Computed values

compound & symmetry & system & functional & remark & result \\
\hline
Sb substitution for Si at the Si-terminated NiSi$_2$(111) ∥ Ti-terminated TiN(111) CSL interface & - & solute coverage 1 atom per 0.88 nm², 7:12 coincidence cell, 10.9° rotation, TiN strained -2.8% and -2.8% & r2SCAN & not checked against measurements; an idealized interface, with no sites tried inside the TiN; the conductor would break within itself first & free-surface segregation energy from a substitutional site in bulk NiSi$_2$ (negative if bound), solute on the NiSi$_2$ fracture surface -2.53 eV \\
wurtzite AlN & - & point defect $\mathrm{Pd_{Al}}$, charge -2, spin 1/2, about Cs symmetry, nucleus: Al with 4 N at 1.81 to 1.91 Å, 3.2 Å from the atom with the most spin & PBEsol on HSE06 geometries & the isotropic part lacks core polarization & a$_{iso}$(²⁷Al) 4.39 MHz; b(²⁷Al) = (A$_∥$ − A$_{iso}$)/2 0.59 MHz \\
the Al-terminated θ-CuAl2(110) / 7 atomic planes of N-terminated rock-salt TaN(111) / Al-terminated θ-CuAl2(110) junction & - & listed from the bottom up, matched at 3:7:3 surface cells, strained by up to 2.1%, each crystal's close-packed rows turned from the last one's by 17° then 17° & r2SCAN & this method missed its lab check; an idealized interface; a layer is distorted or partly rebuilt; counted to the lower form of the bare face & work of adhesion between the lower CuAl$_2$ and the TaN 0.91 J/m^2; W$_{adh}$ of the upper CuAl$_2$ on TaN 0.95 J/m^2 \\
an extra Ta atom in amorphous Ti37Al27C36 & - & relaxed from the largest voids, mean over sites & RPBE on r²SCAN geometries & not checked against measurements; a learned potential made the glass & solution energy with bulk tantalum as the reference state 0.10 eV \\
F interstitial defect in a low-density amorphous InGaZnO$_4$ network (5.24 g cm⁻³) & - & mean over 3 sites with 2 Zn around the defect's anion & HSE06 & a learned potential made the glass; not checked against measurements; a lower hop is often missed; one hop doesn't show how mobile it is & minimum migration barrier for a single F hop in the -1 charge state 0.66 eV \\
beta-SiC & - & point defect $\mathrm{Au_{i}}$ & G0W0 from r²SCAN + r²SCAN relaxation energies & a lower state may be missing; spin-orbit coupling matters here, and is left out; less sure for a partly filled d or f shell; the guest may have taken a host atom's site; not converged with the cell's size; not checked against measurements & trap level E$_t$ − E$_v$ (+/2+) 0.71 eV \\
amorphous La$_2$Hf$_2$O$_7$ network & - & one H2O molecule, static, min.-energy site, 1 cell, d(center–nearest atom) = 2.28 Å in pristine glass, min. contact d(H···O) = 1.76 Å & r²SCAN+rVV10 & a learned potential made the glass; bonds of the glass change; for the intact gas, which may also react with the glass; the energy may include a settling of the glass; a lower site may be missing & highest harmonic eigenfrequency of the guest with the glass immobilised 3220 cm⁻¹; 2nd highest harmonic vibrational wavenumber of the guest in the rigid glass 3120 cm⁻¹; 3rd highest harmonic frequency from the guest-only partial Hessian 1680 cm⁻¹; harmonic vibrational frequency of the guest's 4th highest mode with the glass atoms frozen 940 cm⁻¹; harmonic vibrational frequency of the guest's 5th highest mode with the glass atoms frozen 790 cm⁻¹; harmonic vibrational frequency of the guest's 6th highest mode with the glass atoms frozen 680 cm⁻¹ \\
(111) surface of germanium with every outermost atom terminated by a single hydrogen atom & - & etch step (*Ge)GeH3 + *Ge-H → *Ge + *Ge + GeH4(g) (GeH4 leaving, with a neighbour's H; once the site has reacted with 2 H2), 1.25 nm² surface cell & rev-vdW-DF2//r²SCAN+rVV10 & not checked against measurements; may include the relief of strain in an etched pit & ΔE (adsorbed products, before desorption) 0.37 eV \\
HCOOH adsorbed on Ir(111) precovered with 1.9 acac per nm² & - & 1.61 nm² cell, acac: acetylacetonate & RPBE//rev-vdW-DF2 & the same calculation in rev-vdW-DF2 missed its lab check on clean surfaces; the clean surface's cell may differ in width & ΔE$_{ads}$ relative to the clean surface (positive = weaker adsorption) 0.11 eV \\
beta-Ga$_2$O$_3$ & C2/m & point defect $\mathrm{Re_{Ga}}$, charge +1, spin 3/2, on the Ga site with 6 O at a mean 2.00 Å, about Cs symmetry, nucleus: Ga with 4 O at 1.82 to 1.85 Å, 3.39 Å from the atom with the most spin, mean of 2 alike & DD-PBE0 on HSE06 geometries & the isotropic part lacks core polarization & ⁶⁹Ga isotropic hyperfine coupling 15.2 MHz; axial hyperfine coupling constant b of ⁶⁹Ga (with A∥ = a + 2b) 1.15 MHz \\
nickel silicide (NiSi) & Pnma & unsupported 1.11-nm-thick nanosheet with (001) faces, made, 16 atomic layers thick, terminated on each side by Si 0.59 Å above the next Ni plane before relaxation, ordered top-side F adsorption at 5.9×10¹⁴ atoms/cm², [100] transport at 300 K & RPBE on rescaled r²SCAN geometries & not checked against measurements & G$_{ball}$/W 6.55 G₀/nm; ballistic conductance per unit cross-sectional area 0.449 ×10¹⁵ S/m²; bulk-normalized ballistic conductance per area 0.704; conductivity ratio σ/σ$_{bulk}$ assuming equal, constant relaxation times 0.449; ballistic conductance normalized to the clean-film value in the same crystallographic direction 1.10 \\
HfO2 & Pca21 & Sr on Hf's site next to Ti on Hf's site, in its lowest form at each charge & HSE06 & the pair may not be bound; not checked against measurements & trap level E$_t$ − E$_v$ (4-/3-) 5.70 eV; pressure coefficient of the (-3/-4) charge transition level with respect to the valence band edge 27 meV/GPa; pressure derivative of the (-3/-4) level depth below the conduction-band minimum -19 meV/GPa \\
P21/c Hf$_{0.5}$Zr$_{0.5}$O$_2$ with 6.25% of the cations replaced by Tm, charge-balanced by O vacancies at 1.56% site concentration & - & relaxed lattice parameters and positions (zero stress), one Hf$_{15}$Zr$_{15}$Tm$_2$O$_{63}$ SQS, no configurational averaging & r²SCAN+rVV10 & - & mean strain-clamped static permittivity, electronic plus ionic 18.0; lowest principal static dielectric constant at constant strain 15.2; intermediate principal value of the clamped static dielectric tensor 18.7; largest principal static relative permittivity ε^S 20.1 \\
dissociation of adsorbed HCHO into adsorbed CH$_2$ and O on CH$_2$CHCHCH$_2$-precovered Mo(110) (1.8 CH$_2$CHCHCH$_2$ per nm²) & - & surface cell area 1.12 nm² & rev-vdW-DF2 & the layer has a lower arrangement that the search missed & length of the breaking C-O bond in the transition state 1.90 Å; magnitude of the imaginary vibrational wavenumber at the saddle point, slab kept rigid 514 cm⁻¹; Bader charge on the adsorbate in the transition state (net) -1.30 e; zero-point energy correction to the forward activation energy -0.07 eV \\
surface reaction SiH$_2$Cl$_2$* → SiH$_2$Cl* + Cl* on silicon-terminated NiSi$_2$(111) precovered with 7.8 CO/nm² & - & surface cell area 1.15 nm² & optB88-vdW//rev-vdW-DF2 & the same calculation in rev-vdW-DF2 missed its lab check on clean surfaces' barriers; the layer has a lower arrangement that the search missed; counts from the reactant's rearranged layer; the top may be too high, as its layer is in a higher form than the reactant's; the layer is metastable & E$_{TS}$ relative to the gas-phase reactant 0.12 eV; change in apparent activation energy relative to the clean surface, both measured from the gas phase -0.03 eV \\
cubic ZnS & - & point defect $\mathrm{Na_{i}}$ & r²SCAN with HSE06 band edges + a hydrogenic model with r²SCAN's band mass & a lower state may be missing; the host's gap may be too narrow & trap level E$_t$ − E$_v$ (0/+) 3.34 eV; trap depth E$_c$ − E$_t$ (0/+) 0.04 eV \\
B1 MgO & - & ($\mathrm{Na_{Mg}}$–$\mathrm{Na_{Mg}}$) defect complex, charge 0, spin 1, about D2h symmetry, nucleus: Mg with 6 O at 2.07 to 2.19 Å, 2.19 Å from the atom with the most spin, mean of 4 alike & r²SCAN on HSE06 geometries & HSE06, which gave the structure, may spread the hole too far; the isotropic part lacks core polarization & ²⁵Mg isotropic hyperfine coupling constant 1.03 MHz; anisotropic ²⁵Mg hyperfine coupling constant b (A∥ = a + 2b) -0.06 MHz \\
oxygen vacancy with added fluorine near the interface between Si$_4$O$_5$N$_2$ and (001) silicon & - & 0.6 Å into the a-Si$_4$O$_5$N$_2$ from interface 1 & HSE06 & one site in one model & net magnetic moment (spin only) in charge state 0 1 μB; nearest-neighbour distance of the F atom (F–Si), q = 0 1.580 Å; q$_{IAO}$(F), charge state 0 -0.54 e; highest Hirshfeld atomic spin density, on Si, q = 0 0.46 μB \\
amorphous In-Ga-O with In:Ga = 1:1 & - & O atom (bonded to 2 In and 1 Ga at 1.83 to 2.22 Å), defect-free, melt-quenched sample 5 & r²SCAN with semicore states & such values missed their lab check; a learned potential made the glass & ¹⁷O QCC (C_Q) 5.39 MHz \\
gas-phase reaction In(CH$_3$)$_3$ + PH$_3$ → In(CH$_3$)$_2$(PH$_2$) + CH$_4$ & - & - & ωB97X-D3(BJ) & - & molar reaction entropy Δ$_r$S at T = 298 K and p = 1 bar -9.7 J/(mol K); zero-point energy correction to the reaction enthalpy 7.8 kJ/mol \\
amorphous InGaZnO_x (In/Ga/Zn molar ratio 3/2/1) & - & O atom (bonded to 2 In and 1 Ga; 3.47 Å from the defect) at interstitial H (charge -1; as a hydroxyl; nearest metals In at 2.5 Å, In at 2.6 Å, Ga at 2.6 Å, In at 2.6 Å and In at 2.8 Å) & LAK on r²SCAN geometries & such values missed their lab check; a learned potential made the glass; it may ionize in a larger cell; metals trap two of the electrons, and in HSE06 such forms are almost never as stable as charge +1; the sign means little, as η is near 1 & ¹⁷O QCC (C_Q) 4.50 MHz \\
third transition state in the aqueous cleavage of the Si-Si bond of SiHF2-SiH3 (a cluster model of silicon) by HF2⁻ with NH4⁺ & - & 3 further explicit waters, etchant at 1 mol/L, its parts already together, associative path; at this point: Si-Si breaks & ωB97M-V/SMD//B3LYP-D4 & - & Si-Si Wiberg bond order (bond to the leaving group) 0.25; IAO atomic charge at the Si centre 1.71 e; IAO charge on the leaving Si -0.19 e \\
Si(100)-p(2×2) buckled-dimer surface, adsorbate-free & - & reaction AlMe2* → AlMe* + Me* (further dissociation; following AlMe3 → AlMe2* + Me*; the grafted Al is bonded to two Si of the surface), 1.18 nm² supercell & r²SCAN+rVV10 & - & TS bond length of the new C-Si bond 2.32 Å; TS bond length of the scissile Al-C bond 2.11 Å; lower bound for the imaginary frequency ν‡ at the saddle point 286 cm⁻¹ \\
zinc-blende BP & F-43m & interstitial Au & r2SCAN & - & Q$_{Bader}$(Au), q = +1 -0.38 e; Q$_{Bader}$(Au), q = 0 -0.42 e; Q$_{Bader}$(Au), q = -1 -0.58 e \\